DFT results

[HSE06 ΔSCF on r²SCAN+rVV10 geometries] α-cristobalite SiO2(101) with 4.9 single silanols per nm², surface O atom (bonded to Si, and to Al of the adsorbate; 0.3 Å below the adsorbate-free surface's top heavy atom) beside the adsorbed product of the step O-H* + AlMe2Cl → O-AlMeCl* + CH4, coverage 0.61 per nm² (remark: its lab check passed, but had no case like this; the product may have lower forms): core-level O 1s binding energy (from the vacuum level of the adsorbate-free surface, calibrated to one measured line) = 536.83 eV, core-level O 1s binding-energy shift (relative to the substrate's own line) = -1.12 eV
[r²SCAN ΔSCF on r²SCAN+rVV10 geometries] bare, unpassivated amorphous Al2O3, surface O atom (bonded to 3 Al; 3.2 Å below the adsorbate-free surface's top heavy atom) beside reacted H2O (split into OH (on Al) and H (on O)), 0.90 nm⁻² coverage (remark: one small patch, and a learned potential made the glass; other products may be lower): core-level O 1s binding energy (from the vacuum level of the adsorbate-free surface, calibrated to one measured line) = 537.07 eV, core-level O 1s binding-energy shift (relative to the substrate's own line) = 0.20 eV, initial-state part of the O 1s shift (relative to the substrate's own line) = 0.43 eV, final-state (screening) part of the O 1s shift (relative to the substrate's own line) = -0.23 eV
[HSE06 ΔSCF on r²SCAN+rVV10 geometries] monoclinic HfO2(-111) hydroxylated to 2.3 bridged and 2.3 terminal OH groups/nm², surface O atom (bonded to H and Hf, and to Si of the adsorbate; 0.1 Å above the adsorbate-free surface's top heavy atom) beside intact adsorbed SiF4, 0.76 nm⁻² coverage (remark: its lab check passed, but had no case like this): core-level O 1s binding energy (from the vacuum level of the adsorbate-free surface, calibrated to one measured line) = 537.80 eV, core-level O 1s binding-energy shift (relative to the substrate's own line) = 2.60 eV